Formula; Symmetry; System; Functional; Remark; Result
LiAlSe₂ (lithium aluminum diselenide); Aem2, no. 39; -; SCAN; doubtful; direction-averaged hole mass mh (harmonic mean) 1.091 m₀
C9H7N5; P-1; at 3 GPa; LDA; doubtful; direction-averaged hole mass mh (harmonic mean) 2.540 m₀
PbBaTe₂; P4/mmm, no. 123; -; SCAN; doubtful; direction-averaged hole mass mh (harmonic mean) 0.215 m₀
Pb₄Na₂Rb₂SbAs₃; Cm, no. 8; -; r2SCAN; -; direction-averaged hole mass mh (harmonic mean) 0.420 m₀
C₁₆H₁₀ZnN₄S₄; C2, no. 5; under biaxial strain of +2% in the (010) plane; rVV10; -; "direction-averaged hole mass mh (harmonic mean) 4.149 m₀; E(ε) − E(0) 0.460 meV atom⁻¹; average in-plane normal stress (+ tensile, − compressive) 0.275 GPa"
AgK₂F₃; P-3m1, no. 164; -; LDA; doubtful; direction-averaged hole mass mh (harmonic mean) 4.995 m₀
GeSe₂ (germanium(IV) selenide); I-42d, no. 122; under biaxial strain of +2.4% in the (001) plane; rVV10; doubtful: it relaxed to a cell whose proportions differ from the given one's by over 8%; "direction-averaged hole mass mh (harmonic mean) 0.360 m₀; E(ε) − E(0) 0.953 meV atom⁻¹; average in-plane normal stress (+ tensile, − compressive) 0.259 GPa"
NbLiS₂; P-6m2, no. 187; -; PBEsol; -; "direction-averaged hole mass mh (harmonic mean) 0.676 m₀; shear modulus (VRH average) 28.53 GPa; E_Hill 77.28 GPa; elastic stiffness constant C11 195.2 GPa; elastic stiffness constant C12 47.26 GPa"
LiCaFeO3; C2; -; r2SCAN; doubtful; direction-averaged hole mass mh (harmonic mean) 3.003 m₀
Al₇PAs₆; R3m, no. 160; -; PBEsol; -; direction-averaged hole mass mh (harmonic mean) 0.259 m₀
Li₃GaN₂ (lithium gallium nitride); Ia-3, no. 206; under biaxial strain of -3% in the (110) plane; SG4; -; direction-averaged hole mass mh (harmonic mean) 0.705 m₀
HfZrSr₂O₆; Fm-3m, no. 225; -; r2SCAN+rVV10; doubtful; direction-averaged hole mass mh (harmonic mean) 1.246 m₀
Fe₂MgSr₃O₉; P-3m1, no. 164; under biaxial strain of -3% in the (0001) plane; PBEsol; -; "direction-averaged hole mass mh (harmonic mean) 1.172 m₀; maximum local spin moment 2.199 μ_B; E(ε) − E(0) 21.77 meV atom⁻¹; average in-plane normal stress (+ tensile, − compressive) -10.53 GPa"
W₂Ca₆N₆O; R-3, no. 148; -; PBEsol; -; "direction-averaged hole mass mh (harmonic mean) 0.889 m₀; median energy of optical transitions 4.865 eV"
C₇H₁₆F₃NO₃S; P-1, no. 2; at a pressure of 1 GPa; HSE06+D3; doubtful; direction-averaged hole mass mh (harmonic mean) 8.569 m₀
B-ditantalum pentoxide; C2/c, no. 15; under biaxial strain of -2% in the (100) plane; BEEF-vdW; -; direction-averaged hole mass mh (harmonic mean) 4.068 m₀
C₄H₈N₁₂S₆; P2₁/c, no. 14; -; rVV10; doubtful; direction-averaged hole mass mh (harmonic mean) 1.808 m₀
C₁₈H₈B₂N₄O₄; P-1, no. 2; at a pressure of 3 GPa; HSEsol; doubtful; direction-averaged hole mass mh (harmonic mean) 0.849 m₀
C4H12CuN2O4; P21/c; at 0.5 GPa; r2SCAN; -; "direction-averaged hole mass mh (harmonic mean) 4.859 m₀; maximum local spin moment 0.621 μ_B"
NiSn₂F₆; P-3, no. 147; ferromagnetic configuration; HSE06; -; "direction-averaged hole mass mh (harmonic mean) 3.861 m₀; maximum local spin moment 1.794 μ_B"
Bi₂S₃ (bismuth sulphide); P31c, no. 159; -; r2SCAN; doubtful; direction-averaged hole mass mh (harmonic mean) 1.111 m₀
C₆H₁₀N₄O; P-1, no. 2; at a pressure of 1 GPa; rVV10; doubtful; direction-averaged hole mass mh (harmonic mean) 3.931 m₀
Zr3Pd4Sb4; I-42m; -; HLE16; doubtful; direction-averaged hole mass mh (harmonic mean) 0.808 m₀
B₅PAs₂Sb₂; Imm2, no. 44; -; PBEsol; doubtful: the gap is so narrow that the bands may be inverted; direction-averaged hole mass mh (harmonic mean) 0.233 m₀